## In at the Σ7 symmetric tilt grain boundary of bcc Mo with boundary plane (321) and tilt axis [-111], areal solute density 1/0.93 nm⁻²
PBEsol results
remark: the same calculation in r2SCAN missed its lab check
solute segregation energy to the lowest-energy site from a substitutional site in bulk Mo (negative if bound): -0.91 eV